First-principles data

(100) silicon with a 2×1 dimer reconstruction and every dimer atom singly F-terminated, etch step (*Si)SiF3 + HCl(g) → *SiH + SiClF3(g) (HCl breaking the last Si-Si back bond; once the site has reacted with 2 F2), 1.18 nm² slab model | transition-state theory on r2SCAN+rVV10 (remark: this method missed its lab check on barriers) | log10 of the rate of crossing the barrier in s⁻¹ (from the gas at 1 Torr, per free site, 25 °C): -22.3 | log10 of the rate of crossing the barrier in s⁻¹ (from the gas at 1 Torr, per free site, 250 °C): -11.6 | log10 of the rate of crossing the barrier in s⁻¹ (from the gas at 1 Torr, per free site, 600 °C): -5.7 | log10 of the rate constant of crossing the barrier in s⁻¹ (from the adsorbed state, 25 °C): -15.7
a-SiO2 (4.1 F/nm²), etch step (*O)2SiF2 + CH3F(g) → (*O)SiF3 + *OCH3 (CH3F breaking the Si-O back bond), central Si with r(Si–F) = 1.56, 1.58 Å and r(Si–O) = 1.60, 1.61 Å before reaction, scissile bond 1.61 Å, A_cell = 1.45 nm² | transition-state theory on HSE06-D3(BJ)//r2SCAN+rVV10 with a CCSD(T) cluster correction (remark: r2SCAN+rVV10 missed its lab check on barriers; one patch of a glass that a learned potential made; one site of one small amorphous model; the surface is metastable, as it has a lower form) | log10 of the rate of crossing the barrier in s⁻¹ (from the gas at 1 Torr, per free site, 25 °C): -38.6 | log10 of the rate of crossing the barrier in s⁻¹ (from the gas at 1 Torr, per free site, 250 °C): -21.2 | log10 of the rate of crossing the barrier in s⁻¹ (from the gas at 1 Torr, per free site, 600 °C): -11.7 | log10 of the rate constant of crossing the barrier in s⁻¹ (from the adsorbed state, 25 °C): -33.4 | log10 of the rate constant of crossing the barrier in s⁻¹ (from the adsorbed state, 250 °C): -14.4 | log10 of the rate constant of crossing the barrier in s⁻¹ (from the adsorbed state, 600 °C): -4.3